Simulation summary

We ran rev-vdW-DF2 on the band of the Si-H stretch of SiH bonded to three Si (2 modes per cell) beside the reacting site before the step SiH2Cl2(g) → SiH2Cl* + Cl* (at two bonded surface atoms (bare Si and bare Si)) on otherwise H-covered Si(110) (1.3 nm² cell) and found that its mean bond distance of the stretching bonds is 1.507 angstrom.

We ran r2SCAN on r2SCAN+rVV10 geometries on a C atom (in C3H9Si; bonded to 3 H and Si; one of 3 alike) of reacted SiMe3Cl (split into C3H9Si (on O) and Cl (on Al)) on hydroxylated α-Al2O3(1-102), with 4.1 terminal OH and 4.1 bridging OH per nm² (coverage 0.82 per nm²) (remark: other products may be lower) and found that its Q_Bader of C (ground state) is -0.79 e, its final-state partial charge on C from Bader analysis, including the charge of the core hole is -1.43 e, its core-hole-induced increase in the adsorbate's Bader electron count (overestimates CT) is 0.09 and its max–min spread in initial-state C 1s chemical shifts among like atoms is 0.17 eV.

When an O atom (bonded to 2 In and 1 Zn; to 2 In and 2 Zn without the defect; 3.93 Å from the defect) at an O vacancy holding one H (charge -1; as H on metal; the missing O was bonded to 1 In, 1 Ga and 2 Zn; nearest metals Zn at 1.6 Å, Zn at 1.8 Å, Ga at 2.2 Å, In at 2.3 Å and Zn at 2.6 Å) in amorphous phase of In-Ga-Zn-O with 1:3:6 cation stoichiometry is calculated with r²SCAN (remark: not checked against measurements; a learned potential made the glass; it may ionize in a larger cell; metals trap two of the electrons, and in HSE06 such forms are almost never as stable as charge +1; without the cell's charged background, about 0.2 eV higher per unit of positive charge; with the core hole its sign may differ), the O 1s XPS binding energy shift (initial-state approximation) referenced to the mean of all O sites in the defect-free film is -0.53 eV and the O 1s BE shift (initial state only, same atom, defective minus pristine) is -0.17 eV.

When a free-standing 2.93 nm thick (010) film of TiSi2 (Cmcm) (21 atomic layers, both faces Si-terminated and cut 1.99 Å above the next Ti layer) is calculated with r²SCAN (remark: not checked against measurements), the excess energy with respect to bulk at 0 K with diamond-cubic silicon as the reference for surplus atoms is 0.116 eV per atom and the nominal-area surface energy γ (0 K, excess atoms at the chemical potential of bulk Si in the diamond structure) is 1.92 J/m^2.

When CoCl2* → CoCl* + Cl* on H-precovered Al/Co-terminated CoAl(110) (6.6 H/nm²) (0.91 nm² surface supercell) is calculated with rev-vdW-DF2 (remark: the saddle is mainly another motion than the bond's breaking), the d_TS(Co-Cl), breaking bond is 2.31 angstrom, the ν_imag of the transition state (magnitude, slab frozen) is 24 cm⁻¹, the net Bader charge on the adsorbate in the activated complex is -0.79 e and the ZPE correction to E_a,fwd is 0.00 eV.

We ran r²SCAN on an O atom (bonded to 1 In and 2 Ga; 3.67 Å from the defect) at interstitial H (charge +1; as a hydroxyl; nearest metals Ga at 2.5 Å, Ga at 2.5 Å, In at 2.8 Å, In at 2.8 Å and Ga at 3.2 Å) in amorphous InGaZnO4 (remark: such values missed their lab check; a learned potential made the glass; includes a lasting rearrangement of the glass) and found that its C_Q(¹⁷O) is 5.65 MHz and its η_Q is 0.59.

We ran r2SCAN-D4//ωB97X-D3(BJ) on the gas-phase dissociative electron attachment e⁻ + Pt(CO)3(SMe2) → Pt(CO)2(SMe2)⁻ + CO (remark: not checked against measurements) and found that its thermochemical threshold at 0 K is 0.21 eV.

When Sn_Al in rhombohedral LaAlO3 (most favourable atomic arrangement for each defect charge) is calculated with HSE06 (remark: rough, as the host's stress is far from linear; not checked against measurements), the ΔV_rel (q = +1, E_F = E_V) is 13.5 Å3, the relaxation volume for q = +1, E_F at the CBM is 12.0 Å3, the change in formation energy per unit tensile biaxial strain in the (001) plane for charge state +1 with the Fermi level at the valence band maximum is -283 meV/% and the dE_f/dε (uniaxial stress ∥ [100], tensile ε > 0, q = +1, E_F = E_VBM) is -62 meV/%.

When O-vacancy defect near the interface between HfSiO4 and Si(001) (0.4 Å into the amorphous HfSiO4 from interface 1, the upper (001) face of Si against HfSiO4, total charge 0, reaction: the O vacancy + H2 → 2 H on its cations) is calculated with r2SCAN + transition-state theory with a kT/h prefactor (remark: one path at one site in one model; not checked against measurements), the log10 of the ZPE-corrected forward rate constant in s⁻¹ at 125 °C is 4.0, the log10 of the ZPE-corrected forward rate constant in s⁻¹ at 400 °C is 7.9, the log10(k_rev/s⁻¹) with zero-point energy correction at 125 °C is 1.1 and the log10(k_rev/s⁻¹) with zero-point energy correction at 400 °C is 6.2.

We ran PBEsol on HSE06 geometries on the Mg_Ga–Cd_Ga complex in hexagonal GaN (charge 0, spin 1, about Cs symmetry, nucleus: Ga with 4 N at 1.92 to 1.95 Å, 3.82 Å from the atom with the most spin, mean of 2 alike) and found that its ⁶⁹Ga quadrupolar coupling constant C_Q is -5.64 MHz and its Voronoi spin population of the atom is 0.002 electrons.

We ran r2SCAN+rVV10 on wurtzite Zn0.67Mg0.33O doped with In (4.17% of cation sites), charge-compensated by cation vacancies (2.08% of cation sites) (zero stress, single Zn29Mg16In2O48 SQS, monodomain state) (remark: not checked against measurements) and found that its 31 component of the piezoelectric stress tensor e is -0.59 C/m2, its 15 component of the piezoelectric stress tensor e is -0.44 C/m2 and its e31,f is -1.75 C/m2.

When an O atom (bonded to 2 In and 1 Ga; to 2 In, 1 Ga and 1 Zn without the defect; 2.59 Å from the defect) at an O vacancy holding one H (charge -1; as H on metal; the missing O was bonded to 1 In, 1 Ga and 1 Zn; nearest metals In at 1.7 Å, Ga at 1.8 Å, Ga at 2.7 Å, Ga at 3.1 Å and In at 3.7 Å) in amorphous phase of In-Ga-Zn-O with 3:2:1 cation stoichiometry is calculated with r²SCAN (remark: such values missed their lab check; a learned potential made the glass; metals trap two of the electrons, and in HSE06 such forms are almost never as stable as charge +1; includes a lasting rearrangement of the glass), the C_Q(¹⁷O) is 4.77 MHz and the η_Q is 0.65.

When the surface reaction RhCl(PF3)2(ads) + Al(ads) → Rh(PF3)2(ads) + AlCl(ads) on Rh(100) is calculated with optB88-vdW//rev-vdW-DF2 (remark: this method puts whole depositions too far uphill; a bond is so stretched that an adsorbate may be little more than its pieces; a ligand is bound by another atom than usual), the Δ_rE for separately adsorbed species is -0.41 eV.

When a Ga atom (with a share of the trapped electrons; neighbours O at 1.88, 1.90 and 1.99 Å; nearest metal Zn at 2.34 Å; 4.6 Å from the defect) at interstitial H (charge -1; as a hydroxyl; nearest metals Zn at 2.5 Å, Zn at 2.6 Å, Zn at 3.0 Å, Ga at 3.0 Å and Zn at 3.2 Å) in amorphous Ga-Zn mixed oxide with a molar Ga-to-Zn ratio of 1:1 is calculated with HSE06 on r2SCAN geometries (remark: such values missed their lab check; a learned potential made the glass; metals trap two of the electrons), the ⁷¹Ga quadrupole coupling constant (C_Q) is -34.0 MHz and the η_Q is 0.51.

When diamond(111), with one H on each top C atom, after adsorbing 2.3 H per nm² (surface unit cell of 0.88 nm²) is calculated with r2SCAN+rVV10 (remark: a rebuilt layer, which a real surface needn't reach), the mean Bader charge before modification of surface C bonded to 1 H of the added atoms is 0.01 e, the post-modification mean Bader charge of surface C bound to 1 added H is 0.01 e, the average initial length of the C–C back bonds left unbroken by the modification, for surface C atoms that bond to 1 added H is 1.536 angstrom and the average backbond length to C after the modification for surface C bound to 1 of the added H (intact backbonds only) is 1.549 angstrom.

When the reactant complex of the gas-phase ligand exchange MoHCp(CO)3 + AlCl3 → MoCpCl(CO)3 + AlHCl2 (singlet) is calculated with ωB97X-D3(BJ), the separation of the aluminum and hydrogen atoms between which the reaction forms a bond is 1.74 angstrom and the Mayer bond order of the Al–H bond formed in the reaction is 0.30.

We ran r2SCAN+rVV10//rev-vdW-DF2 on *RuH(PF3)2 → *Ru(PF3)2 + *H on the Al/Ru-terminated RuAl(110) facet (remark: this method puts whole depositions too far uphill; a pose with a barely broken bond is lower; the slab's lower magnetic state isn't used) and found that its Δ_rE for separately adsorbed species is -0.34 eV.

When the reaction Al(N(CH3)2)3* + ZrF4* → Al(N(CH3)2)3F* + ZrF3* on Al-terminated D023-ZrAl3(110) is calculated with optB88-vdW//rev-vdW-DF2 (remark: this method puts whole depositions too far uphill), the Δ_rE for separately adsorbed species is 0.88 eV.

We ran ωB97X-D3(BJ) on the transition state of the gas-phase ligand exchange TaH3Cp2 + Al(CH3)3 → TaH3(CH3)Cp + Al(CH3)2Cp (singlet path) and found that its length of the breaking Ta–C bond is 2.44 angstrom, its Mayer bond order of the breaking Ta–C bond is 1.17, its length of the breaking Al–C bond is 2.35 angstrom, its Mayer bond order of the breaking Al–C bond is 0.40, its length of the developing tantalum–carbon bond is 2.37 angstrom and its Mayer bond order of the forming Ta-C bond is 0.74.

We ran r2SCAN with semicore states on an O atom (bonded to 3 Ga at 1.81 to 1.89 Å) in amorphous In-Ga mixed oxide with a molar In-to-Ga ratio of 1:5 (quenched sample no. 8, free of defects) (remark: such values missed their lab check; a learned potential made the glass) and found that its C_Q(¹⁷O) is 4.88 MHz.

We ran HSE06 on C on O's site next to Y on Hf's site in monoclinic HfO2 (P21/c) (charge +2, spin 1/2, on the O site with 3 Hf at a mean 2.08 Å, about C1 symmetry, nucleus: Y with 6 O at 2.14 to 2.29 Å and 1 C at 2.66 Å, part of the defect, 2.66 Å from the atom with the most spin) (remark: the isotropic part lacks core polarization) and found that its A_iso(⁸⁹Y) is 1.84 MHz and its axial component b of the ⁸⁹Y hyperfine tensor (where A∥ = a + 2b) is -0.22 MHz.

When a W atom (in F5W; bonded to 5 F, and to O of the surface) of the adsorbed product of the step O-H* + WF6 → O-WF5* + HF on hydroxylated β-Ga2O3(010) surface with 5.8 terminal and 5.8 bridging OH groups per nm² (surface concentration Γ = 0.73 nm⁻²) is calculated with PBEsol ΔSCF on r2SCAN+rVV10 geometries (remark: its lab check passed, but had no case like this; its calibration, in a metal, may not carry over; the product may have lower forms; less sure, as electrons probably drifted into a level that the hole pulls down; functionals disagree widely; less sure for a transition metal in a compound), the W 4f7/2 BE (vs. E_vac of the adsorbate-free surface, one-point calibration to experiment) is 41.83 eV.

When a Zn atom (bonded to 4 O; 2.49 Å from the defect) at an O vacancy holding two H (charge +2; as one H on metal and a hydroxyl; the missing O was bonded to 2 Ga and 1 Zn; nearest metals Ga at 1.8 Å, Ga at 2.1 Å, Zn at 2.5 Å, Ga at 2.9 Å and Ga at 3.1 Å) in amorphous Ga-Zn mixed oxide with a molar Ga-to-Zn ratio of 5:1 is calculated with HSE06 on r2SCAN geometries (remark: such values missed their lab check; a learned potential made the glass), the ⁶⁷Zn quadrupolar coupling constant C_Q is 41.6 MHz.

We ran r2SCAN on r2SCAN+rVV10 geometries on reacted TaCl5 (split into Cl4Ta (on Al and N) and Cl (on Al)) on clean AlN(10-10) (surface concentration Γ = 1.08 nm⁻²) (remark: other products may be lower) and found that its vacuum level with the adsorbate relative to that of the adsorbate-free surface is 0.97 eV.

When Cu on Sn's site in rutile SnO2 (P42/mnm) (net spin 2 μB at charge -1 and 1 μB at charge -2) is calculated with DD-r2SCAN (remark: such values missed their lab check), the lattice relaxation energy in charge state -1, starting from the relaxed structure of charge state -2 is 0.90 eV, the Huang–Rhys factor for lattice relaxation after the charge-state change -2 → -1, evaluated in charge state -1 is 15, the effective vibrational energy ħΩ of the charge -1 state along the -1/-2 configuration coordinate is 53 meV, the lattice relaxation energy in charge state -2, starting from the relaxed structure of charge state -1 is 0.94 eV, the Huang–Rhys factor for lattice relaxation after the charge-state change -1 → -2, evaluated in charge state -2 is 17 and the effective vibrational energy ħΩ of the charge -2 state along the -1/-2 configuration coordinate is 50 meV.

When an ordered monolayer of the silanetriol C6H3F5O3Si (O-H* + R-Si(OH)3 → O-Si(OH)2R* + H2O, R = pentafluorophenyl) on (0001) face of 4H-SiC fully covered with OH, one on each surface Si atom (4.07 × 10¹⁴ molecules/cm², 2 per cell) is calculated with rev-vdW-DF2 (remark: this kind of calculation missed its lab check; on the hexagonally stacked one of this polytype's two terraces; the silanes aren't cross-linked), the molecular layer thickness, taken as the vertical distance from the uncoated surface's top atom to the layer's top atom, H not counted is 7.3 angstrom.

We ran PBEsol on rock-salt-structured MgO with Mg-site Zn substitution (4 in 16 f.u.) (one quasi-random cell, stress-free, space group Fmm2, pseudocubic axes a ≤ b ≤ c, single domain at 0 K and fixed strain) (remark: the same calculation in r2SCAN+rVV10 missed its lab check; r2SCAN+rVV10 misses the rise in permittivity seen in real (Be,Mg)O films) and found that its ⟨ε_s⟩ is 12.8, its static dielectric constant ε_0 in the a direction is 12.8, its static dielectric constant along b is 12.8 and its static dielectric constant along c is 12.8.

We ran r2SCAN + harmonic transition-state theory on interstitial S (S_i) diffusion in RhAl (No. 221) (remark: not checked against measurements; the small cell strains the interstitial, raising its energy; the small cell strains the saddle, raising its energy; most of the impurity would be trapped at vacancies, so a measured diffusivity would be lower) and found that its log₁₀ D (D in m²/s) at 100 °C is -15.0, its log₁₀ D (D in m²/s) at 400 °C is -11.4, its log₁₀ D (D in m²/s) at 800 °C is -9.7, its effective activation energy of diffusivity, −k_B d(ln D)/d(1/T), at 400 °C is 0.60 eV and its log10 of the diffusion pre-exponential factor D_0 (m²/s) at 400 °C is -6.9.

When a Zn atom (bonded to 4 O; to 5 O without the defect; 3.81 Å from the defect) at interstitial H (charge +1; as a hydroxyl; nearest metals Zn at 2.2 Å, In at 2.6 Å, In at 2.7 Å, In at 2.7 Å and In at 2.9 Å) in amorphous In-Zn oxide (In:Zn = 1:1) is calculated with HSE06 on r2SCAN geometries (remark: such values missed their lab check; a learned potential made the glass), the ⁶⁷Zn quadrupolar coupling constant C_Q is 19.4 MHz.

We ran r2SCAN+rVV10//rev-vdW-DF2 on Al(C2H5)2I adsorbed on Al-terminated γ-TiAl(110) (remark: the same calculation in rev-vdW-DF2 missed its lab check on binding energies; some starts fell apart, so it may be short-lived; the slab's lower magnetic state isn't used) and found that its harmonic ΔG_ads at 200 °C, 10 Pa is -0.23 eV, its harmonic ΔG_ads at 300 °C, 10 Pa is 0.06 eV and its harmonic ΔG_ads at 400 °C, 10 Pa is 0.34 eV.

We ran TASK on O vacancy with added N near the amorphous Al2O3/amorphous InGaZnO4 interface (d_int = 2.0 Å (in a-Al2O3, from interface #2)) (remark: one site in one model; a metastable level in HSE06; the glass itself may hold the carrier; the same calculation in HSE06 missed its lab check) and found that its Fermi level above the amorphous InGaZnO4 VBM at which charge states +2 and +1 have equal formation energy is 0.39 eV.

When a Ga atom (bonded to 4 O at 1.81 to 1.88 Å) in amorphous In-Ga-Zn oxide (In:Ga:Zn = 1:4:1) (defect-free, quenched sample 8) is calculated with r2SCAN with semicore states (remark: such values missed their lab check; a learned potential made the glass), the ⁷¹Ga quadrupole coupling constant (C_Q) is 17.9 MHz.